{"compound": "trigonal Ca₃SeTe₂", "space_group": "P3̄m1, trigonal", "method": "r2SCAN meta-GGA", "hole mass (harmonic mean over directions) [m_e]": 0.385}
{"compound": "rhombohedral PbGe₂Si₃N₈", "space_group": "R3̄m, rhombohedral", "method": "vdW-DF3-opt1", "hole mass (harmonic mean over directions) [m_e]": 0.966}
{"compound": "orthorhombic HfGeO₄", "space_group": "Cmmm, orthorhombic", "method": "DFT (PBEsol)", "hole mass (harmonic mean over directions) [m_e]": 1.648, "shear modulus (Hill average) [GPa]": 115.8, "Young's modulus (Hill average) [GPa]": 297.1, "Poisson's ratio (Hill average)": 0.283, "longitudinal speed of sound in a polycrystal [km/s]": 6.922}
{"compound": "K2ScInCl6", "space_group": "R-3", "method": "DFT-LDA", "remark": "doubtful", "hole mass (harmonic mean over directions) [m_e]": 0.906}
{"compound": "monoclinic AgGeTaO₅", "space_group": "C2/c, monoclinic", "method": "v2-sregTM", "remark": "doubtful", "hole mass (harmonic mean over directions) [m_e]": 4.514}
{"compound": "tetragonal Cs₂Na₂OAt₂", "space_group": "I4/mmm, tetragonal", "method": "r2SCAN meta-GGA", "remark": "doubtful", "hole mass (harmonic mean over directions) [m_e]": 2.079}
{"compound": "tetragonal ordered AlAs₀.₅P₀.₂₅Sb₀.₂₅", "space_group": "I4̄, tetragonal", "method": "MS1", "hole mass (harmonic mean over directions) [m_e]": 0.296}
{"compound": "SrHOBr", "space_group": "P63mc", "method": "MS2", "hole mass (harmonic mean over directions) [m_e]": 1.404}